Computed values

Al2 Ca2 Mg1 Tl4 in P1 / DFT-PBEsol / mass density 7.285 g cm⁻³ / mean NN distance 2.925 Å
N2 Pb1 Si1 Ti4 in P$\bar{6}$m2 / DFT-PBEsol / volume 13.4 Å³ per atom
Co1 Ge1 Pt1 Si1 in P4mm / PBEsol+DMFT / maximum long-time d-shell magnetic moment in the paramagnetic phase 0.338 Bohr magnetons / highest instantaneous on-site magnetic moment of the d electrons 1.375 Bohr magnetons / mass enhancement factor 1.458
Ba1 Ni1 O8 Te2 in R$\bar{3}$, spins parallel / DFT-PBEsol / cell length a 5.150 Å / mass density 5.676 g cm⁻³ / mean NN distance 1.964 Å
Nb1 O4 Tl3 in I$\bar{4}$2m / BEEF-vdW / E$_{f}$ -1.65 eV/atom
Au3 Ge1 S4 in Pmn2$_{1}$ / hybrid DFT (HSE06) (remark: doubtful: it includes the strain energy of another functional's geometry) / E$_{f}$ 0.01 eV/atom
chalcostibite CuSbS$_{2}$, -3.6% uniaxial strain along [010] / DFT-PBEsol / m$_{e}$* 0.79 m_0
InAl4Sb4As in I-4 / RS-DDH / computed electronic band gap 1.56 eV